First-principles data

One Ne atom in HfO2 in the amorphous state (lowest-energy interstitial site of one cell, centre 2.29 Å from the nearest pristine host atom, shortest contact with the host Ne···O 2.43 Å) was studied in r2SCAN on r2SCAN+rVV10 geometries (remark: not checked against measurements; a learned potential made the glass), where its solution energy (from the free gas, negative if bound) equals 0.47 eV.

C at a vacancy trap on the Al sublattice of cubic OsAl in Pm-3m, No. 221 (C adjacent to 4 Os and 1 Al, E_f(vacancy) included, reference states: C(diamond) for the solute, pure Al for the removed atom) was studied in PBEsol on rescaled r2SCAN geometries (remark: not checked against measurements), where its solution energy (without zero-point energy) equals 3.90 eV.

Within PBEsol on r2SCAN geometries, Be_i in amorphous Al2O3 (q = +2, EF = Eg/2 above the VBM, average of the lowest-energy sites of all cells) (remark: not checked against measurements; a learned potential made the glass; the glass settled further in some cells) is found to have a solution energy (against bulk Be) of -1.99 eV and a solution energy (against a free Be atom) of -5.98 eV.

A Ti_Al center in cubic NiAl in Pm-3m, No. 221 (rich limits from the elemental reference phases or the onset of spontaneous vacancy formation, neglecting secondary compound phases) was studied in optB86b-vdW on r2SCAN geometries (remark: not checked against measurements), where its solution energy (Ni-rich, Ti from bulk Ti) equals -0.95 eV and its solution energy (Al-rich, Ti from bulk Ti) equals 0.11 eV.